Computed values

A neutral Si antisite on the Sn site in CdSnSiO5 (C2/c, monoclinic) (48 atoms/cell) was studied in r²SCAN+rVV10, where its calculated widest band gap in the vicinity of the Fermi level equals 2.775 eV and its calculated highest occupied to lowest unoccupied eigenvalue gap equals 2.775 eV.

the (100) Cu5Al2Si surface (I4/mmm, tetragonal) (7.5 Å thick) was studied in r2SCAN meta-GGA, where its calculated band gap equals 0.00 eV.

Within r2SCAN meta-GGA, the (001) ZnSi2O5 surface (Cmcm, orthorhombic) (14.6 Å thick) is found to have an electron affinity χ of 3.86 eV.

Within EAM (force field), the (10-11) hcp Al surface (P6_3/mmc, hexagonal) (15.3 Å thick) is found to have a surface energy σ of 0.90 J/m2. In the lab, Al (fcc, Fm-3m) shows a mean surface energy of 1.1 J/m².

Within HSE06 hybrid DFT, Te at the Al position in MgAl2O4 (Cmcm, orthorhombic) (1/12 substitution) is found to have a cell parameter a of 2.834 angstrom, a unit-cell parameter b of 9.264 angstrom, a c-axis length of 9.581 angstrom, an average nearest-neighbor distance at the 6-coordinate dopant site of 2.264 angstrom and a ΔV/V (per-atom volumes) of 5.836 %.

Within GGA-PBEsol, a slab model of the (11-20) surface of MgLa2HfO6 (t ≈ 11 Å, outermost O atoms replaced with S) is found to have an ionization potential (IP) of 6.98 eV.

Within GGA-PBEsol, Sn at the Ge position in A15 Nb3Ge (1/8 substitution) is found to have an average DOS within approximately ±0.4 eV of the Fermi level of 1.093 states/eV per atom.

Within MS-PBEl, a neutral Se-site vacancy (next to 2 Mo and 1 Pt) in a sheet of PtVMoSe6 (27 atoms/cell) (remark: doubtful) is found to have a work function of 5.21 eV.